Sn<sub>3</sub>MoTi<sub>4</sub>(0001) surface (P-31m, trigonal) by DFT (r2SCAN) -> energy of chlorine adsorption with the regularized-restored SCAN (r²SCAN) functional -2.67 eV, ΔE_OH* (r2SCAN) -2.77 eV, difference in adsorption energy (Cl minus OH) at the r2SCAN level 0.10 eV